Crystal; Space group; Case; Method; Remark; Ionization potential [eV]
ordered Ga0.5Al0.5As(11-20) surface; No. 156; film thickness 8.0 Å; PBE; -; 5.37
ordered Ga0.75Al0.25N(010) surface; No. 8; film thickness 8.0 Å; WC; -; 5.74
Pt3SSe5; No. 157; ultrathin sheet, number of layers: 1; PBE+D3(BJ); doubtful; 5.86
α-V2O5(010) surface; -; film thickness 5.8 Å; PBEsol; -; 6.67